RPBE gives TiSi2 in Fddd (C54 structure, axes b < a < c, in hydrostatic tension) a hydrostatic tensile stress (at 0.8% mean linear strain) of 3.04 GPa, a hydrostatic tensile stress (at 2% mean linear strain) of 6.97 GPa, a hydrostatic tensile stress (at 4% mean linear strain) of 12.1 GPa, a hydrostatic tensile stress (at 6% mean linear strain) of 15.8 GPa and a hydrostatic tensile stress (at 8% mean linear strain) of 18.3 GPa.

PBEsol gives Zn_5 on hydroxylated α-Al2O3(0001) (15.3 bridging OH nm⁻²) (adsorbed without reacting with the surface) (remark: the same calculation in r2SCAN+rVV10 missed its lab check; the flat form isn't level) an energy of the heaped or upright form less the flat-lying form of -0.63 eV.

transition-state theory with Eckart tunneling on ωB97M-V//ωB97X-D3(BJ) predicts that the gas-phase reaction HfH(CH3O)3 + H2 → HfH2(CH3O)2 + CH3OH (remark: this method missed its lab check on rates) has a log10 of the rate constant in cm³ molecule⁻¹ s⁻¹ (100 °C, high-pressure limit) of -31.2, a log10 of the rate constant in cm³ molecule⁻¹ s⁻¹ (200 °C, high-pressure limit) of -26.9, a log10 of the rate constant in cm³ molecule⁻¹ s⁻¹ (300 °C, high-pressure limit) of -24.2 and a log10 of the rate constant in cm³ molecule⁻¹ s⁻¹ (400 °C, high-pressure limit) of -22.3.

rev-vdW-DF2 predicts that Si3H8 adsorbed on Si-terminated TaSi2(10-12) precovered with 11.8 Si per nm² (1.53 nm² cell) has a net Bader charge on the adsorbate of -0.08 e, a work function change on adsorption of -0.04 eV and a highest harmonic wavenumber of the adsorbate of 2145 cm-1.

r2SCAN gives S on Si's site near the interface of pseudomorphic Si0.75Ge0.25 on Si(001) (2.1 Å from interface 1 on the Si0.75Ge0.25 side, site with 4 Si neighbors) (remark: one site in one model; the same calculation in HSE06 missed its lab check) a transition level above valence band of Si0.75Ge0.25 (+2/+1) of 0.00 eV and a transition level above valence band of Si0.75Ge0.25 (+1/0) of 0.38 eV.

HSE06 gives the silicon–titanium complex (Si_Hf–Ti_Hf) in monoclinic hafnium(IV) oxide in P21/c (lowest-energy configuration for each charge state) (remark: not checked against measurements) a change in formation energy at a hydrostatic volume change of -1.5% (charge 0) of -89 meV, a change in formation energy at a hydrostatic volume change of +1.5% (charge 0) of 84 meV, a change in formation energy at +2% biaxial strain in the (001) plane (charge 0) of 224 meV, a change in formation energy at -1% strain under uniaxial stress along [100] (charge 0) of -4 meV and a change in formation energy at +1% strain under uniaxial stress along [100] (charge 0) of -1 meV.

r2SCAN gives vacancy-mediated yttrium diffusion in Nb2N (niobium subnitride) in P-31m (substitutional on the Nb site, paired with V_Nb) a Bader charge of Y (at the transition state) of 1.52 e, a magnetic moment of Y (at the transition state) of 0 μB, a relaxation volume (at the transition state) of 6.1 Å³ and a shortest Y-N distance (at the transition state) of 2.28 Å.

r2SCAN predicts that cleavage through a sheet of Sn on Al sites in the (10-10) plane of AlN in P63mc (wurtzite structure, 1.62 Sn per nm² or 1 per 4 primitive cells of the plane, neutral cell, cut between atomic planes 1.79 Å apart, with Al and N outermost on both sides, with Sn on the relaxed surface after cleaving) has a Bader charge of Sn of 1.45 e, a shortest Sn-N distance of 2.025 Å, a height of Sn above the outermost host atom of 0.41 Å and a magnetic moment of Sn of 0.26 μB.

transition-state theory on rev-vdW-DF2 with r2SCAN+rVV10's prefactor gives a single Cr atom adsorbed on monolayer WSe2 (remark: the same calculation in r2SCAN+rVV10 missed its lab check on barriers; a closer site of lower spin may have been missed) a rate per path of hopping in the easiest direction (25 °C) of 1.2e+10 s⁻¹, a rate per path of hopping in the easiest direction (100 °C) of 3.8e+10 s⁻¹ and a rate per path of hopping in the easiest direction (250 °C) of 1.4e+11 s⁻¹.

LAK on r2SCAN geometries gives a Zn atom (bonded to 4 O; 3.71 Å from the defect) at an O vacancy holding two H (charge 0; as two H on metals; the missing O was bonded to 4 Zn; nearest metals Zn at 1.6 Å, Zn at 1.8 Å, Zn at 2.3 Å, Zn at 2.6 Å and Zn at 3.4 Å) in a-Ga-Zn-O (cation ratio Ga:Zn = 1:2) (remark: such values missed their lab check; a learned potential made the glass) a quadrupole coupling C_Q of ⁶⁷Zn of 16.2 MHz.

ωB97M-V/C-PCM//B3LYP-D4 gives the oxidation of the Ge-Ge bond in the SiGe cluster model GeH(GeH3)(SiH3)-GeH3 by aqueous H2O2 (etchant conc. 1 M, single-step oxidation, 3 added explicit H₂O) (remark: this method missed its lab check; the change with temperature is unreliable; ωB97M-V's barriers for Ge and SiGe are far above those from measured etch rates) a log10 of the Eyring rate per bond in s⁻¹ (80 °C, 1 mol/L of etchant) of -14.6.

DD-r2SCAN gives Nb on Zr's site next to Si on Zr's site in monoclinic ZrO2 in P21/c (in its lowest form at each charge) (remark: its two charges lie on unlike sites or axes; not checked against measurements) a transition level above valence band (+1/0) of 4.46 eV, a pressure coefficient of the transition level's height above the valence band (+1/0) of 37 meV/GPa and a pressure coefficient of the transition level's depth below the conduction band (+1/0) of -35 meV/GPa.

r2SCAN+rVV10 gives P21/c HfO2 with 6.25% of the cations replaced by Ag, charge-balanced by O vacancies at 4.69% site concentration (fully relaxed, single Hf30Ag2O61 SQS) a mean static permittivity (at fixed strain) of 16.7, a lowest principal static permittivity (at fixed strain) of 14.3, a middle principal static permittivity (at fixed strain) of 17.5 and a highest principal static permittivity (at fixed strain) of 18.2.

PBEsol on HSE06 geometries gives the zirconium–zirconium complex (Zr_Si–Zr_Si) in α-quartz silicon(IV) oxide in P3221 (charge -1, spin 1/2, about C1 symmetry, nucleus: O with 2 Zr at 1.93 to 1.98 Å, 1.98 Å from the atom with the most spin) (remark: a lower, rearranged state exists) an isotropic ¹⁷O hyperfine coupling a of -0.78 MHz, an axial ¹⁷O hyperfine coupling b (A∥ = a + 2b) of -8.60 MHz and a net spin on the atom (in its Voronoi cell) of 0.077 electrons.

PBEsol predicts that wurtzite AlN:Mg,Hf (25 cation% Mg, 25 cation% Hf, dopants filling adjacent basal cation planes sequentially) (fully relaxed Al24Mg12Hf12N48 supercell, single-domain) (remark: not checked against measurements) has an elastic constant C11 of 261 GPa, an elastic constant C12 of 109 GPa, an elastic constant C13 of 117 GPa, an elastic constant C33 of 223 GPa and an elastic constant C44 of 62 GPa.

r2SCAN+rVV10 gives perovskite SrZrO3 with 1 Zn for Zr and 1 O vacancy in 8 formula units (lowest arrangement found, stress-free, space group P1, pseudocubic axes a ≤ b ≤ c) (remark: this method missed its lab check) a soft-mode frequency along a of 126 cm-1, a soft-mode frequency along b of 216 cm-1, a soft-mode frequency along c of 229 cm-1, a soft-mode share of the ionic permittivity along a of 0.09, a soft-mode share of the ionic permittivity along b of 0.17 and a soft-mode share of the ionic permittivity along c of 0.13.